Computed values

transition-state theory on r2SCAN+rVV10 run on a-SiO₂ (4.1 OH/nm²), reaction [C4H10O3P]* + Mo(cht)(CO)3 → [C4H10O3P]Mo(cht)(CO)2* + CO (Mo(cht)(CO)3 = tricarbonyl(cycloheptatriene)molybdenum) at a full inhibitor layer of butylphosphonic acid (bound by BuPO3H2 + OH* → PC4H10O3* + H2O; 3.4 per nm²), 1.45 nm² supercell, gas pressure 10 Pa (remark: not checked against measurements; a spectator ligand has slipped on or left its metal; an unconfirmed saddle; one patch of a glass that a learned potential made; the slab has a lower form; with estimated vibrations) finished: Arrhenius activation energy Ea with the adsorbed state as initial state, T = 250 °C = 1.68 eV, log10 of the pre-exponential factor for the reaction from the adsorbed state in s⁻¹ at 250 °C = 12.6, decadic logarithm of the rate coefficient in s⁻¹ for reaction out of the adsorbed state at 250 °C = -3.6, log10 of the back-reaction rate constant in s⁻¹ at 250 °C = 8.6, log10 of the probability of reaction per gas-surface collision at 250 °C = -17.1